orthorhombic RbTaMoSe4 in Pmm2 was studied in r²SCAN+rVV10, where its B_0 equals 48 GPa. W2P in P21/m was studied in r2SCAN, where its B_0 equals 281 GPa. triclinic Gd4CuHf2O12 in P-1 was studied in r2SCAN, where its B_0 equals 158 GPa. triclinic barium bismuthate in P-1 was studied in PBEsol, where its B_0 equals 58 GPa. Experiment gives BaBiO3 (C2/m) a bulk modulus of 157 GPa (high-pressure X-ray diffraction).